Computed values

RuH2(PF3)3* → RuH(PF3)3* + H* on Ru(0001) by r2SCAN+rVV10//rev-vdW-DF2 (remark: the same calculation in rev-vdW-DF2 missed its lab check) -> activation barrier from the adsorbed reactant 0.14 eV